First-principles data

PtPdSi$_{2}$ (Pmn2$_{1}$) was studied in LDA, where its volume per atom equals 14.6 A^3/atom. ordered Zr$_{0.25}$Ti$_{0.75}$O$_{2}$ (P2) (ε_[001] = +1.6%, uniaxial) was studied in HSE03, where its calculated lowest direct band-gap energy E$_{dir}$ equals 4.023 eV.